DFT results

Q: What does DFT-r2SCAN give for InCuNi (F-43m)?
A: The density is 8.056 g/cm³, the mean distance to the nearest neighbour is 2.513 Å, the lattice constant a is 5.803 Å and the mean distance from the Cu site to its 4 nearest neighbours is 2.513 Å.

Q: What does PET-OMat-S (machine-learned potential) give for GaAl₅Co₂Ti₄ (I4/mmm)?
A: The energy of formation is -0.5 eV per atom.

Task: estimate the DFT-PBEsol result for NiPt₂YB (P4/mmm).
Answer: lowest optical phonon at the zone centre (negative if imaginary) -83.14 cm⁻¹

Task: estimate the DFT (LDA) result for BiAuKRb (P2₁/m).
Answer: energy of formation -0.4 eV per atom

Q: What does DFT-r2SCAN give for CdAl2 (Fm-3m) (remark: without LO-TO splitting)?
A: The top optical phonon is 213 cm⁻¹.

Task: estimate the DFT-PBEsol result for Ni₂CaP₂ (I4/mmm) (remark: without LO-TO splitting).
Answer: top optical phonon 381 cm⁻¹

Task: estimate the r²SCAN+SOC result for In₂ZnZr (P4/mmm).
Answer: volume 20 Å³ per atom

Task: estimate the HISS result for Ir₃Ru (Pmmm).
Answer: density of states within about 0.2 eV of the Fermi level 0.617 states/eV per atom and mean Fermi velocity 7.517 10⁵ m/s

Q: What does DFT-PBEsol give for GaPtRhHf (I-4m2)?
A: The density is 14.67 g/cm³, the mean distance to the nearest neighbour is 2.767 Å, the lattice constant a is 4.048 Å, the lattice constant c is 7.550 Å and the mean distance from the Ga site to its 12 nearest neighbours is 2.799 Å.

Task: estimate the PET-MAD-S 1.6+D3(BJ) (machine-learned potential) result for RhGaF₆ (R-3).
Answer: shear modulus (Hill average) 42.62 GPa, Young's modulus (Hill average) 103.2 GPa, elastic constant C11 104.3 GPa, elastic constant C12 10.02 GPa, elastic constant C13 50.76 GPa and elastic constant C33 127.1 GPa

Task: estimate the DFT (LDA) result for Al₂CuRu (Cmmm).
Answer: volume 13 Å³ per atom

Task: estimate the DFT-PBEsol result for Y2IrIn (P4/mmm).
Answer: density of states within about 0.2 eV of the Fermi level 0.607 states/eV per atom, shear modulus (Hill average) 26.95 GPa, Young's modulus (Hill average) 72.92 GPa, elastic constant C11 114.5 GPa, elastic constant C12 71.66 GPa and elastic constant C13 76.91 GPa

Task: estimate the SCAN0 result for YSH (P6₃/mmc) (-1% biaxial strain in the (11-20) plane).
Answer: calculated smallest direct gap 3.842 eV, energy relative to the unstrained cell 2.588 meV/atom and mean in-plane stress, positive in tension -2.333 GPa

Q: What does DFT-PBEsol give for InScTe₂ (R-3m)?
A: The density of states within about 0.2 eV of the Fermi level is 0.231 states/eV per atom, the mean Fermi velocity is 3.151 10⁵ m/s, the shear modulus (Hill average) is 24.67 GPa, the Young's modulus (Hill average) is 60.80 GPa, the elastic constant C11 is 67.57 GPa and the elastic constant C12 is 18.04 GPa.

Q: What does TASK give for Hg₂Mg₂TeSe₃ (Cm)?
A: The mean electron mass is 0.20 electron masses.

Task: estimate the DFT-r2SCAN result for LaSeO (Cmce).
Answer: density 6.162 g/cm³, mean distance to the nearest neighbour 2.400 Å, lattice constant a 13.62 Å, lattice constant b 6.088 Å, lattice constant c 6.083 Å and mean distance from La to its 4 nearest neighbours 2.433 Å

Task: estimate the N12 result for Sn₂MnCr₃ (P4mm).
Answer: calculated band gap 0.0 eV

Q: What does HSE06+BSE give for SrH₂PbO₂Br₂ (Cm)?
A: The binding energy of the lowest direct exciton is 0.576 eV, the energy of the lowest bright exciton is 3.677 eV and the refractive index at 589 nm with excitons is 2.232.

Task: estimate the PET-MAD-S 1.6 (machine-learned potential) result for Fr4Br3I (Cmmm) (remark: doubtful: it relaxed to a cell whose proportions differ from the given one's by over 8%; without LO-TO splitting).
Answer: top optical phonon 68 cm⁻¹

Task: estimate the DFT-HSE06 result for MgAsPN4 (Cc).
Answer: calculated smallest direct gap 4.257 eV

Q: What does DFT-r2SCAN give for PdTeSe (Pmn21)?
A: The resistivity at 300 K is 57 μΩ cm.

Task: estimate the DFT-HSE06 result for BiZnS₂Cl (C2/m) (remark: doubtful).
Answer: mean electron mass 0.40 electron masses

Task: estimate the DFT-r2SCAN result for PdRb₂H₂ (I4/mmm).
Answer: energy of formation -0.3 eV per atom

Task: estimate the DFT-r2SCAN result for Ga2AlBP4 (I-42m).
Answer: energy of formation -0.5 eV per atom